Computed values

frohbergite (iron ditelluride)
functional: r2SCAN
density of states effective mass for electrons: 2.6 m_e
conduction band effective density of states N_c at 300 K: 1e+20 cm^-3
ΔE to next CB: 0.00 eV
hole effective mass m_p*: 0.48 m_e
DOS effective mass m*_DOS (holes): 0.76 m_e
valence-band effective DOS at 300 K: 1.7e+19 cm^-3

SrYAgTe2S [Cmcm]
functional: r²SCAN+rVV10
density of states effective mass for electrons: 0.56 m_e
conduction band effective density of states N_c at 300 K: 1.1e+19 cm^-3
ΔE to next CB: 0.33 eV
hole effective mass m_p*: 0.58 m_e
DOS effective mass m*_DOS (holes): 0.82 m_e
valence-band effective DOS at 300 K: 1.8e+19 cm^-3

Li3PaBr2Cl6 [C2/m]
functional: r²SCAN+rVV10
density of states effective mass for electrons: 26 m_e
conduction band effective density of states N_c at 300 K: 3.4e+21 cm^-3
ΔE to next CB: 0.24 eV
hole effective mass m_p*: 6.5 m_e
DOS effective mass m*_DOS (holes): 7.4 m_e
valence-band effective DOS at 300 K: 5.1e+20 cm^-3

Cs2CoBr2F2 [C2/m]
functional: r²SCAN+U+rVV10
density of states effective mass for electrons: 15 m_e
conduction band effective density of states N_c at 300 K: 1.5e+21 cm^-3
spacing of the two lowest conduction bands in the spin channel of the CBM: 0.42 eV
energy of the opposite-spin conduction band minimum above the CBM: 1.13 eV
hole effective mass m_p*: 11 m_e
DOS effective mass m*_DOS (holes): 8.6 m_e

Tl4HgU3O12 [Im-3m]
functional: r2SCAN
density of states effective mass for electrons: 7.0 m_e
conduction band effective density of states N_c at 300 K: 4.6e+20 cm^-3
ΔE to next CB: 0.00 eV
hole effective mass m_p*: 1.0 m_e
DOS effective mass m*_DOS (holes): 2.3 m_e
valence-band effective DOS at 300 K: 8.6e+19 cm^-3

Rb2ThBr4Cl2 [C2/m]
functional: r²SCAN+rVV10
density of states effective mass for electrons: 16 m_e
conduction band effective density of states N_c at 300 K: 1.6e+21 cm^-3
ΔE to next CB: 0.16 eV
hole effective mass m_p*: 2.0 m_e
DOS effective mass m*_DOS (holes): 3.6 m_e
valence-band effective DOS at 300 K: 1.7e+20 cm^-3

CdMn2TiO6 [R3]
functional: r²SCAN+U
density of states effective mass for electrons: 5.2 m_e
conduction band effective density of states N_c at 300 K: 3e+20 cm^-3
spacing of the two lowest conduction bands in the spin channel of the CBM: 0.31 eV
energy of the opposite-spin conduction band minimum above the CBM: 1.13 eV
hole effective mass m_p*: 1.3 m_e
DOS effective mass m*_DOS (holes): 3.5 m_e

RbAuBr4 (rubidium tetrabromoaurate(III)) [P21/c]
functional: r²SCAN+rVV10
density of states effective mass for electrons: 7.8 m_e
conduction band effective density of states N_c at 300 K: 5.5e+20 cm^-3
ΔE to next CB: 0.00 eV
hole effective mass m_p*: 4.9 m_e
DOS effective mass m*_DOS (holes): 9.0 m_e
valence-band effective DOS at 300 K: 6.7e+20 cm^-3

LiSc(BH4)4 [Ccc2]
functional: r2SCAN
density of states effective mass for electrons: 13 m_e
conduction band effective density of states N_c at 300 K: 1.2e+21 cm^-3
ΔE to next CB: 0.00 eV
hole effective mass m_p*: 3.6 m_e
DOS effective mass m*_DOS (holes): 5.8 m_e
valence-band effective DOS at 300 K: 3.5e+20 cm^-3

V2SbO6 [P42nm]
functional: r²SCAN+U
density of states effective mass for electrons: 16 m_e
conduction band effective density of states N_c at 300 K: 1.6e+21 cm^-3
spacing of the two lowest conduction bands in the spin channel of the CBM: 0.19 eV
hole effective mass m_p*: 2.6 m_e
DOS effective mass m*_DOS (holes): 3.3 m_e
valence-band effective DOS at 300 K: 1.5e+20 cm^-3

NaLi2YBi2 [P-3m1]
functional: r2SCAN
density of states effective mass for electrons: 1.7 m_e
conduction band effective density of states N_c at 300 K: 5.4e+19 cm^-3
ΔE to next CB: 1.39 eV
hole effective mass m_p*: 0.18 m_e
DOS effective mass m*_DOS (holes): 0.33 m_e
valence-band effective DOS at 300 K: 4.7e+18 cm^-3

Mg2ScTaO6 [R3]
functional: r2SCAN
density of states effective mass for electrons: 9.4 m_e
conduction band effective density of states N_c at 300 K: 7.2e+20 cm^-3
ΔE to next CB: 0.05 eV
hole effective mass m_p*: 2.7 m_e
DOS effective mass m*_DOS (holes): 4.4 m_e
valence-band effective DOS at 300 K: 2.3e+20 cm^-3

SrSnSe2 [R-3m]
functional: r²SCAN+rVV10
density of states effective mass for electrons: 0.28 m_e
conduction band effective density of states N_c at 300 K: 3.8e+18 cm^-3
ΔE to next CB: 1.09 eV
hole effective mass m_p*: 0.39 m_e
DOS effective mass m*_DOS (holes): 0.36 m_e
valence-band effective DOS at 300 K: 5.4e+18 cm^-3

CsRbTiO3 [C2/c]
functional: r2SCAN
density of states effective mass for electrons: 14 m_e
conduction band effective density of states N_c at 300 K: 1.3e+21 cm^-3
ΔE to next CB: 0.03 eV
hole effective mass m_p*: 2.1 m_e
DOS effective mass m*_DOS (holes): 4.8 m_e
valence-band effective DOS at 300 K: 2.6e+20 cm^-3

ZnMnSeS [R3m]
functional: r2SCAN
density of states effective mass for electrons: 0.90 m_e
conduction band effective density of states N_c at 300 K: 2.1e+19 cm^-3
spacing of the two lowest conduction bands in the spin channel of the CBM: 0.16 eV
hole effective mass m_p*: 0.89 m_e
DOS effective mass m*_DOS (holes): 1.8 m_e
valence-band effective DOS at 300 K: 6e+19 cm^-3

C9H9BrO3 [P21]
functional: r²SCAN+rVV10
density of states effective mass for electrons: 4.5 m_e
conduction band effective density of states N_c at 300 K: 2.4e+20 cm^-3
ΔE to next CB: 0.01 eV
hole effective mass m_p*: 4.6 m_e
DOS effective mass m*_DOS (holes): 11 m_e
valence-band effective DOS at 300 K: 9.5e+20 cm^-3